- θ-Al2O3 (C2/m), F on O's site next to N on O's site, charge +1, spin 1/2, on the O site with 3 Al at a mean 1.83 Å and the O site with 3 Al at a mean 1.79 Å, about C1 symmetry, nucleus: Al with 3 O at 1.75 to 1.79 Å and 1 N at 1.84 Å, 1.84 Å from the atom with the most spin: DD-PBE0 on HSE06 geometries (remark: the isotropic part lacks core polarization) ²⁷Al isotropic hyperfine coupling constant -33.9 MHz, ²⁷Al anisotropic hyperfine constant b (A∥ = a + 2b) 0.75 MHz
- wurtzite AlN (P63mc), B on Al's site next to Zr on Al's site, charge 0, spin 1/2, about C1 symmetry, nucleus: Al with 4 N at 1.87 to 1.94 Å, 2.89 Å from the atom with the most spin: DD-PBE0 on HSE06 geometries (remark: the isotropic part lacks core polarization) ²⁷Al isotropic hyperfine coupling constant -3.12 MHz, ²⁷Al anisotropic hyperfine constant b (A∥ = a + 2b) 2.64 MHz